{"formula": "Pd/GaN junction, Pd(001) on GaN(0001), with Si_Ga at the interface", "case": "1.42×10¹⁴ atoms/cm²", "xc": "DFT-HSE06", "remark": "the reference site may not be converged; a lone dopant may differ; an idealized interface; the same calculation in r2SCAN failed its lab check on Si and Ge", "segregation energy (from the interior of GaN) [eV]": -1.47}
{"formula": "interface between NbSi2 and SiGe(110)", "xc": "r²SCAN with HSE06 band edges", "electron barrier [eV]": 0.61, "hole barrier [eV]": 0.43}
{"formula": "GeSn (Sn fraction 0.0625)/Si0.125Ge0.78125Sn0.09375 heterojunction, coherently strained to (001)-oriented Ge", "xc": "HSE06 with spin–orbit coupling", "electron barrier from the first layer into the second [eV]": 0.055, "hole barrier from the first layer into the second [eV]": 0.045, "calculated first layer's gap [eV]": 0.546, "calculated second layer's gap [eV]": 0.646}
{"formula": "fcc Au(100) grown on orthorhombic Sr2In2O5(100)", "xc": "r²SCAN+rVV10", "shortest distance across [Å]": 2.19}
{"formula": "cubic NiMnSb(111) grown on rhombohedral MoS2(0001)", "xc": "r²SCAN+rVV10", "shortest distance across [Å]": 2.34, "interface dipole [eV]": -1.35}
{"formula": "Pt(110)/1L-h-BN contact", "xc": "r²SCAN+rVV10", "unrelaxed work of separation [J/m²]": 0.652, "spacing [Å]": 2.762, "work function of the contact [eV]": 5.429, "change of vacuum level on adding the sheet [eV]": -1.317}
{"formula": "In0.3125Ga0.6875As0.1875Sb0.8125/Al0.125Ga0.875As0.125Sb0.875 heterojunction, coherently strained to (001)-oriented GaSb", "xc": "HSE06 with spin–orbit coupling", "electron barrier from the first layer into the second [eV]": 0.258, "hole barrier from the first layer into the second [eV]": 0.053, "calculated first layer's gap [eV]": 0.292, "calculated second layer's gap [eV]": 0.604}
{"formula": "cubic Fe4N(100) grown on tetragonal CuBSe2(101)", "xc": "r²SCAN+rVV10", "remark": "this method failed a lab check: work of separation", "work of separation [J/m²]": 2.61}
{"formula": "P-6m2 LiPd(10-10) on P-6m2 NbN(10-10)", "xc": "r²SCAN+rVV10", "work of separation [J/m²]": 2.00, "shortest distance across [Å]": 2.08, "contact potential [eV]": -2.38}
{"formula": "1L-MoS2–amorphous Ga2O3 interface", "xc": "DFT-r2SCAN", "remark": "a learned potential made the glass; this method failed its lab check", "insulator density [g/cm³]": 4.987, "insulator's optical permittivity": 3.396}
{"formula": "rhombohedral Bi(0001) contact to tetragonal TlSe(100)", "xc": "r²SCAN+rVV10 with HSE06 band edges", "remark": "this method failed a lab check: a barrier's change between two metals on one substrate", "electron barrier [eV]": -0.01, "hole barrier [eV]": 0.53}
{"formula": "tetragonal ZnGeAs2(100) deposited on tetragonal InGaP2(001) [zincblende (100)], lattice match 3", "xc": "r²SCAN+rVV10", "remark": "not checked against measurements", "valence offset (film less substrate) [eV]": 0.44, "conduction offset (film less substrate) [eV]": -0.35}
{"formula": "interface between ReSi and Ge(100)", "xc": "r²SCAN with HSE06 band edges", "electron barrier [eV]": 0.71, "hole barrier [eV]": -0.06}
{"formula": "interface between Ir and AlGaAs2(001)", "xc": "DFT-r2SCAN", "interface energy [J/m²]": 0.77}
{"formula": "interface between Ag3Sb and 6H-SiC(0001)", "xc": "DFT-r2SCAN", "interface energy [J/m²]": 1.79}
{"formula": "bcc Na(110) contact to orthorhombic YAlO3(100)", "xc": "r²SCAN+rVV10 with HSE06 band edges", "remark": "this method failed a lab check: a barrier's change between two metals on one substrate", "electron barrier [eV]": 2.23, "hole barrier [eV]": 5.13}
{"formula": "tetragonal LaOCl(001) deposited on trirutile ZnSb2O6(100)", "xc": "r²SCAN+rVV10 with HSE06 band edges", "valence offset (film less substrate) [eV]": 1.03, "conduction offset (film less substrate) [eV]": 3.82}
{"formula": "Sn(100) on top of SrHfO3(001) (orthorhombic perovskite structure)", "xc": "r²SCAN+rVV10", "remark": "this method failed a lab check: a work of adhesion's change between two substrates", "work of separation [J/m²]": 0.86, "work of adhesion (at most twice the metal's surface energy) [J/m²]": 0.86, "contact angle [degrees]": 63}
{"formula": "In0.75Al0.25As0.625P0.375/InP on InP(001)", "xc": "HSE06 with spin–orbit coupling", "electron barrier from the first layer into the second [eV]": -0.042, "hole barrier from the first layer into the second [eV]": 0.192, "calculated first layer's gap [eV]": 1.234, "calculated second layer's gap [eV]": 1.384}
{"formula": "interface between Ni2Si and Si(111), with Ga segregated at the interface", "xc": "DFT-r2SCAN", "interface energy [J/m²]": 0.45}
{"formula": "Zr in place of Ti at the interface of C54-TiSi2(111) on Si(001)", "case": "1.12×10¹⁴ per cm²", "xc": "DFT-r2SCAN", "remark": "an idealized interface; this method failed its lab check", "segregation energy (from the interior of C54-TiSi2) [eV]": -0.77, "shift of the electron barrier (doped less clean) [eV]": -0.02}
{"formula": "cubic MgSe2(100) grown on rhombohedral RbNdSe2(10-14)", "xc": "r²SCAN+rVV10", "work of separation [J/m²]": 0.61, "shortest distance across [Å]": 2.80, "interface dipole [eV]": 1.23}
{"formula": "cubic InP(110) deposited on tetragonal InGaP2(100) [zincblende (110)]", "xc": "r²SCAN+rVV10 with dielectric-dependent hybrid r²SCAN band edges", "remark": "not checked against measurements", "valence offset (film less substrate) [eV]": 0.00, "conduction offset (film less substrate) [eV]": -0.36}
{"formula": "Fm-3m Ni(110) on F-43m InAs(110)", "xc": "r²SCAN+rVV10 with HSE06 band edges", "remark": "this method failed a lab check: a barrier's change between two metals on one substrate", "electron barrier [eV]": -0.47, "hole barrier [eV]": 0.76}
{"formula": "rhombohedral Bi(01-12) contact to tetragonal CsAuCl3(001)", "xc": "r²SCAN+rVV10 with HSE06 band edges", "remark": "this method failed a lab check: a barrier's change between two metals on one substrate", "electron barrier [eV]": 0.13, "hole barrier [eV]": 0.71}
{"formula": "PtSi on Si(110), with segregated S", "xc": "DFT-r2SCAN", "interface energy [J/m²]": 0.54}
{"formula": "fcc Cu(111) grown on tetragonal ZnF2(110)", "xc": "r²SCAN+rVV10", "shortest distance across [Å]": 2.01, "interface dipole [eV]": -0.94}
{"formula": "bcc Nb(110) grown on monoclinic LaTaO4(100)", "xc": "r²SCAN+rVV10", "shortest distance across [Å]": 2.11, "interface dipole [eV]": 2.44}
{"formula": "Ba0.5Ca0.5SnO3/LaScO3 heterojunction, coherently strained to (001)-oriented Ba0.5Ca0.5SnO3", "xc": "a dielectric-dependent hybrid with spin–orbit coupling", "hole barrier from the first layer into the second [eV]": -0.692, "calculated first layer's gap [eV]": 4.005, "calculated second layer's gap [eV]": 6.177}
{"formula": "Zr2Si on β-Ga2O3(100)", "xc": "r²SCAN with HSE06 band edges", "remark": "this method failed its lab check", "electron barrier [eV]": 0.06, "hole barrier [eV]": 4.13}
{"formula": "CuAu(101) on top of YB6(111) (calcium hexaboride structure)", "xc": "r²SCAN+rVV10", "work of separation [J/m²]": 2.00, "work of adhesion (at most twice the metal's surface energy) [J/m²]": 2.00, "contact angle [degrees]": 65, "spacing [Å]": 1.65}
{"formula": "fcc Ni(111) grown on rhombohedral GeSb2Te4(0001)", "xc": "r²SCAN+rVV10", "shortest distance across [Å]": 2.57, "interface dipole [eV]": 0.54}